Calculated properties

* InBiAu (No. 216): PET-OMat-S (machine-learned potential) volume 27.4 A^3/atom
* Sn$_4$S$_6$SeTe (No. 160): PET-OMat-S (machine-learned potential) volume 26.0 A^3/atom
* AuAg$_3$Ca$_4$As$_4$ (No. 44): SevenNet-l3i5 (machine-learned potential) volume 22.9 A^3/atom
* AgCs$_2$Cl$_7$ (No. 139), uniaxial [001] strain of +0.8%: LDA volume 27.3 A^3/atom
* Zn$_2$NiRh (No. 123): r2SCAN+rVV10 volume 12.4 A^3/atom
* Pd$_4$S (tetrapalladium sulfide) (No. 114), uniaxial [110] strain of -1%: SevenNet-l3i5 (machine-learned potential) volume 15.3 A^3/atom
* Al2AsSb (Pmn21): r2SCAN volume 26.0 A^3/atom
* B2 RhAl (Pm-3m): optB88-vdW volume 13.8 A^3/atom
* In$_3$P$_2$As (No. 119): GFN1-xTB (tight binding) volume 27.0 A^3/atom
* NbW$_2$B$_2$ (No. 127): r2SCAN volume 11.8 A^3/atom
* AlBa$_3$O$_5$ (No. 140): r2SCAN volume 16.9 A^3/atom
* Pt$_3$Mo$_2$Mg (No. 123): MS-B86bl volume 15.1 A^3/atom
* Ga$_3$PtMg (No. 107): AM05 volume 17.5 A^3/atom
* CuV2O6 (P-1): PBEsol volume 12.7 A^3/atom
* PtRu$_2$Ta (No. 119): r2SCAN+rVV10 volume 14.7 A^3/atom
* CuYBaSe$_3$ (No. 63), -2% (001) biaxial strain: PBEsol volume 24.0 A^3/atom